According to HSE06+SOC, electrons in BaIrP [P213] has a Seebeck coefficient at 300 K and a carrier concentration of 1e+18 cm⁻³ of 6 μV K⁻¹, a Seebeck coefficient at 300 K and a carrier concentration of 1e+19 cm⁻³ of 6 μV K⁻¹, a Seebeck coefficient at 300 K and a carrier concentration of 1e+20 cm⁻³ of 6 μV K⁻¹ and a Seebeck coefficient at 300 K and a carrier concentration of 1e+21 cm⁻³ of 3 μV K⁻¹.